First-principles data

| formula | space group | case | functional | remark | result |
|---|---|---|---|---|---|
| unsupported (100) slab of rutile GeO2 (space group P42/mnm) containing 10 cation layers | - | clean slab | r²SCAN+rVV10 | not checked against measurements; the k-mesh can miss a band edge | ionisation potential averaged over the two faces 8.69 eV; EA (average of both surfaces) 6.08 eV; calculated band gap (counting any surface states) 2.61 eV |
| amorphous Ta2O5 surface with an OH density of 4.7 nm⁻² | - | reaction O-H* + MoO2Cl2 → O-MoO2Cl* + HCl at a full inhibitor layer of ethanol (bound by EtOH + OH* → C2H5O* + H2O; 4.7 per nm²), less one molecule per cell,, 1.27 nm² periodic slab, gas held at 10 Pa | transition-state theory on ωB97M-V//r²SCAN+rVV10 | not checked against measurements; from a constrained structure, not a true saddle; one patch of a glass that a learned potential made; the products lie above the transition state; the slab has a lower form; with estimated vibrations | log10 of the net rate per site in s⁻¹ at 250 °C, for this reaction in the absence of competing ones 2.3; log10 of the net rate per site in s⁻¹ at 400 °C, for this reaction in the absence of competing ones 2.1; log10 of the net rate per site in s⁻¹ at 550 °C, for this reaction in the absence of competing ones 1.8 |
| amorphous In-Zn oxide (In:Zn = 1:3) | - | Zn atom (neighbours O at 1.98, 2.00, 2.02 and 2.04 Å; H at 1.77 Å; nearest metal Zn at 3.00 Å; 1.77 Å from the defect) at an O vacancy holding two H (charge +1; as two H on metals; the missing O was bonded to 4 Zn; nearest metals Zn at 1.7 Å, Zn at 2.0 Å, Zn at 2.5 Å, Zn at 3.2 Å and Zn at 3.5 Å) | HSE06 on r²SCAN geometries | a learned potential made the glass; the structure isn't a minimum in HSE06; this form is never the stable one in HSE06 | atomic s spin population ρs in the PAW sphere -0.015 electrons; p-projected spin density integrated over the atomic PAW sphere -0.013 electrons; l = 2 spin population in the atom's PAW augmentation sphere 0.075 electrons |
| elementary step *Cp → *cyclo[CCHCHCHCH] + *H on the Hf/N termination of HfN(100) | - | - | rev-vdW-DF2 | - | TS C···H distance (bond cleavage) 1.68 Å; abs(ν_imag) at the TS, rigid slab 988 cm⁻¹; q_Bader(ads) at the TS -1.32 e; zero-point energy correction to the forward activation energy -0.16 eV |
| 5-layer stack of WSe2 in AbA BcB CaC AcA CbC stacking | - | stacking notation starts at the bottom, capitals mark anions | rev-vdW-DF2 | not checked against measurements | lattice constant set equal to that of the freestanding monolayer 3.299 Å; layer-layer binding energy per vdW interface 22.63 meV/Å²; electrostatic potential difference (vacuum above minus vacuum below) -159.8 mV; 2D sheet polarization normal to the plane (positive toward the top) -1.415 pC/m |
| monoclinic HfO2 | P21/c | Ni on Hf's site, charge 0, spin 1, about C1 symmetry, nucleus: O with 3 Hf at 2.04 to 2.18 Å, 4.02 Å from the atom with the most spin | DD-PBE0 on HSE06 geometries | the ground state is unsure | isotropic ¹⁷O HFCC -4.91 MHz; ¹⁷O anisotropic HFCC A_aniso (A∥ = A_iso + 2A_aniso) -4.15 MHz; eQV_zz/h at the ¹⁷O nucleus 1.27 MHz; site spin magnetisation (Voronoi-cell integration) 0.045 electrons |
| a single Mo adatom on Mo(110) with Ir in a quarter of its top layer | - | - | r²SCAN+rVV10 | the added element's arrangement is assumed | closest Ir separation at the energetically most favourable adsorption site 2.42 Å; height h at the preferred adsorption site, above the top atom of the clean surface 1.54 Å; Bader charge at the lowest-energy site 0.13 e; absolute value of the Hirshfeld-projected spin moment on the adatom, most stable site 0.00 μB |
| XeF2 on Cl-terminated Si0.5Ge0.5(100)-(2×1), with one Cl per dimer atom | - | adsorbed as the whole molecule, 0.82 per square nanometre | r²SCAN+rVV10 | one random arrangement of the alloy; at best metastable, as a reacted form is lower in r2SCAN+rVV10 | energy cost of deforming the surface to its adsorbed geometry 0.12 eV; distortion energy of the adsorbate, E_dist,ads 0.03 eV; interaction energy of adsorbate and substrate frozen in their adsorbed geometries -0.58 eV; nonlocal dispersion component of E_ads -0.24 eV; adsorption-induced change in zero-point energy 0.02 eV; harmonic wavenumber of the highest-frequency adsorbate mode 545 cm⁻¹ |
| OZn | - | vacancy–H complex (V_Zn–H_i), charge 0, spin 1/2, about C1 symmetry, nucleus: Zn with 4 O at 1.94 to 2.00 Å, 2.0 Å from the atom with the most spin, the higher in isotropic coupling's size of 2 such | HSE | the isotropic part lacks core polarization | ⁶⁷Zn isotropic hyperfine interaction A_iso -19.7 MHz; Zn-67 anisotropic HFCC A_dip (A∥ = A_iso + 2A_dip) -1.92 MHz |
| clean (110) surface of tungsten | - | F atom (bonded to 2 W of the surface) of adsorbed atomic F, at a coverage of 0.88/nm² | PBEsol ΔSCF on r²SCAN+rVV10 geometries | its lab check passed, but had no case like this | F 1s binding energy (referenced to the Fermi level, calibrated to one measured line) 684.37 eV |
| interstitial oxygen in amorphous indium gallium zinc oxide (In:Ga:Zn = 2:3:1) | - | site of a peroxide dumbbell at defect charge 0, one O lying 1.89 Å from Ga and 2.37 Å from In, its partner 1.94 Å from Ga and 2.20 Å from In | HSE06 (relaxed in HSE06) | a learned potential made the glass; not checked against measurements, and a related check on crystals missed; one site in one model | (0/-1) charge transition level below the CBM 0.48 eV; (-1/-2) charge transition level below the CBM 1.29 eV; (0/-2) charge transition level above the VBM 1.68 eV; (0/-1) charge transition level above the VBM 2.09 eV; (-1/-2) charge transition level above the VBM 1.28 eV |
| charge-compensated Mo-doped polar orthorhombic HfO2 (Pca2_1) with Mo on 12.5% and vacancies on 6.25% of the cation sites | - | no applied stress, one SQS realization with cell contents Hf26Mo4O64 | r²SCAN+rVV10 | not checked against measurements | calculated band gap (counting any defect levels) 2.47 eV |
| cleavage of the GeF(NH2)2–NH2 bond in gas-phase GeF(NH2)3 | - | - | r²SCAN-D4//ωB97X-D3(BJ) | not checked against measurements | energy required to break the bond at T = 0 K 3.50 eV |
| cleavage of hydrogen from surface-bound CH3OH, with CH3O and H both staying adsorbed, on CoSi2(111) terminated by silicon | - | - | rev-vdW-DF2 | - | TS O···H distance (bond cleavage) 1.29 Å; abs(ν_imag) at the TS, rigid slab 1174 cm⁻¹; q_Bader(ads) at the TS -0.42 e; zero-point energy correction to the forward activation energy -0.19 eV |
| MgO | - | C incorporated on the O sublattice (CO), charge +2, spin 1, about C2v symmetry, nucleus: O with 6 Mg at 1.92 to 2.16 Å, 3.11 Å from the atom with the most spin, mean of 2 alike | DD-PBE0 on HSE06 geometries | this charge is never the stable one | isotropic ¹⁷O HFCC -3.63 MHz; ¹⁷O anisotropic HFCC A_aniso (A∥ = A_iso + 2A_aniso) -1.87 MHz; eQV_zz/h at the ¹⁷O nucleus -0.57 MHz; site spin magnetisation (Voronoi-cell integration) 0.019 electrons |
| rearranged form of amorphous InGaZnO4 with OH, after adsorbing 0.9 HCl per nm² | - | removal of one surface atom as H2O(g), 1.16 nm² cell | RPBE//r²SCAN+rVV10 | not checked against measurements; a rebuilt layer, which a real surface needn't reach; an upper bound; one patch of a glass that a learned potential made | lowest removal energy found among the sites, with any ligands supplied by the surface 0.39 eV |